Simulation summary

Within rev-vdW-DF2//r2SCAN+rVV10, the etch step (*Si)(*SiF)SiF2 + HF(g) → (*SiF)SiF3 + *SiH (HF breaking the Si-Si back bond; once the site has reacted with 1 F2) on Si(110) surface with each topmost Si atom bonded to one F atom (A_cell = 1.25 nm²) (remark: r2SCAN+rVV10 missed its lab check on barriers) is found to have a reaction barrier measured from the adsorbed initial state of 1.30 eV, a transition-state energy minus the sum of the isolated reactant energies of 1.05 eV and an Ea,rev of 2.91 eV.
The reaction O-H* + MoCp2H2 → O-MoH(C5H5)2* + H2 (MoCp2H2 = bis(cyclopentadienyl)dihydridomolybdenum) on non-crystalline SiO₂ with 4.1 surface OH groups per square nanometer (in-plane cell area 1.45 nm²) was studied in r2SCAN+rVV10 (remark: this method missed its lab check on barriers; a higher saddle may lie on the way; one patch of a glass that a learned potential made; the adsorbed and transition states count from slightly different forms of the surface; the reference surface relaxed to a lower form; the slab has a lower form; the surface rearranged as it relaxed), where its energy barrier with respect to the adsorbed state equals 1.46 eV.